Computed values

Y₂MoO₆ (I4̄2m) / PET-OMat-S (machine-learned potential) / bulk modulus K 120 GPa
RhIn₂ (I4/mcm) / DFT (r2SCAN) (remark: doubtful) / bulk modulus K 108 GPa
YNiSiN (P4/nmm) / DFT (PBEsol) / bulk modulus K 164 GPa
SrCuSeF (P4/nmm) / DFT (PBEsol) / bulk modulus K 68 GPa
SrRhGe3 (I4mm) / DFT (PBEsol) / bulk modulus K 91 GPa
MgHfZrZn (P4mm) / DFT (PBEsol) / bulk modulus K 80 GPa
MgSc₃Cu₂ (P4/mmm) / DFT (PBEsol) / bulk modulus K 71 GPa
ReNi₂ (Cmcm) / DFT (PBEsol) / bulk modulus K 299 GPa
RuCoNiAl₃ (P4mm) / hybrid DFT (HSE06) / bulk modulus K 194 GPa
PoTeSe₄ (P2/m) / PET-MAD-S 1.6+D3(BJ) (machine-learned potential) / bulk modulus K 29 GPa
Ti2GaC (R3m) / PET-MAD-S 1.6 (machine-learned potential) / bulk modulus K 136 GPa
MgZn₂Se₃ (P3m1) / BEEF-vdW / bulk modulus K 50 GPa
InGaAl2N4 (Amm2) / DFT (r2SCAN) / bulk modulus K 186 GPa
Pd6AgAu3Sb2 (Cm) / DFT (r2SCAN) (remark: doubtful: it relaxed to a cell whose proportions differ from the given one's by over 8%) / bulk modulus K 139 GPa
NaAgSe (Cmme) / DFT (r2SCAN) (remark: doubtful: it relaxed to a cell whose proportions differ from the given one's by over 8%) / bulk modulus K 26 GPa
ZrAl2Mn3 (P4/mmm) / hybrid DFT (HSE06) / bulk modulus K 82 GPa